Computed values

| formula | space group | case | theory | result |
|---|---|---|---|---|
| K4Nb4B7AsO24 | P1, #1 | - | r2SCAN | formation energy per atom -2.61 eV/atom |
| Ni2N | P4/mmm, #123 | - | r2SCAN | formation energy per atom 0.09 eV/atom |
| ScPdB3 | P-6m2, #187 | - | PBEsol | shear modulus μ 118 GPa; Young's modulus of elasticity 297 GPa |
| LaPtCd2 | Cmcm | (130) surface | r2SCAN+rVV10 | work function 3.62 eV |
| Sn2GeO6 | Pbcn, #60 | - | HSE06 | calculated Eg (direct) 3.36 eV; calculated energy gap including spin-orbit interaction 3.35 eV |
| Ta7Al | Im-3m, #229 | - | r2SCAN | mean atomic volume 17.6 Å³/atom |
| SrCuZnGaS4 | P3_1, #144 | - | HSEsol | calculated Eg (direct) 2.90 eV; ρ 4.14 g/cc; formation energy with respect to competing phases 34 meV/atom |
| La6InHf10Se6S20 | C2/m, #12 | - | r2SCAN | mean atomic volume 24.6 Å³/atom |
| CaIn2Se4 | R-3m, #166 | - | G0W0@r2SCAN, before the exciton | calculated Eg (G0W0, no excitonic correction) 1.42 eV |
| Ta3Ir4Al2Sb3 | P-42m, #111 | - | r2SCAN+rVV10 | shear modulus μ 79 GPa; Young's modulus of elasticity 207 GPa |
| Zr2GeSeS4 | P2_1/m, #11 | - | HSE06 | calculated band gap 0.97 eV |
| Na2SiP2 | Ibam | - | the study of doping limits (r2SCAN, against HSE06's band edges) | n-type doping limit below the conduction band minimum -0.26 eV |
| Ta3Re4Al | I4/mmm, #139 | - | r2SCAN | magnetization M 0.00 μ_B/atom |
| Mo3CoPt2 | Pmma, #51 | - | PBEsol | shear modulus μ 148 GPa; Young's modulus of elasticity 381 GPa |
| Lu4Mn4B13C3 | Pm, #6 | - | r2SCAN | mean atomic volume 9.1 Å³/atom |
| SrLa2Y5NiBi6S2 | R3m, #160 | - | r2SCAN+rVV10 | formation energy per atom -1.37 eV/atom |
| Ti2Cu2GeSi | Pmn2_1, #31 | - | r2SCAN | ρ 6.41 g/cc; formation energy with respect to competing phases 11 meV/atom; crystal binding energy relative to isolated atoms 4.80 eV/atom; density of states at the Fermi level 0.57 per eV per atom |
| ZnBe2S3 | P31 | - | r2SCAN | conduction-band density of states effective mass 2.24 m₀; density of states effective mass of holes mdh 1.67 m₀; minimum interband spacing to the next-higher band over near-edge electron states 0.02 eV; lightest principal electron mass 0.54 m₀; electron effective mass in the heaviest direction 1.25 m₀; absolute CBM offset between spin channels 0.00 eV |
| TiNbO4 | P21 | - | r2SCAN | largest local moment 0.34 μ_B; magnetization 0.19 T; magnitude of the spin polarization at the Fermi level 100 %; energy of the lowest non-ferromagnetic order relative to the ferromagnetic state 8 meV per magnetic atom |
| NiCo7Sn11Sb2Te11 | P-1, #2 | - | r2SCAN | mean atomic volume 24.0 Å³/atom |
| Na5TaWSe8 | C2, #5 | - | r2SCAN+rVV10 | calculated Eg (direct) 1.32 eV |
| TiW2B4(111) surface | Pmma, #51 | - | r2SCAN | E_surf 2.69 J m⁻² |
| Pd4PtZnI | P4/mmm, #123 | - | r2SCAN | bulk modulus B0 107 GPa |
| ThSiO4 | I4_1/a, #88 | - | r2SCAN | shear modulus μ 72 GPa; Young's modulus of elasticity 192 GPa |